compound	space group	system	theory	result
Cu6Ni6MnSc3	R3, no. 146	-	DFT (PBEsol)	net spin moment 0.2 μB/atom
Pt6RhMn	I4/mmm, no. 139	point defect Rh_Pt (q = 0) (site 2 of 2), vs. pure elements, 32 atoms/cell	r2SCAN meta-GGA	formation energy E_f 0.1 eV
Ni2ZrMg	Amm2, no. 38	-	r²SCAN+rVV10	mean density of states in a window of roughly ±0.2 eV centred on E_F 0.647 states/eV per atom; average Fermi velocity 3.303 10⁵ m/s
Ti3Zr2C5	R-3m, no. 166	point defect V_C (q = 0) (site 3 of 3), vs. pure elements, 40 atoms/cell	r2SCAN meta-GGA	formation energy E_f 1.1 eV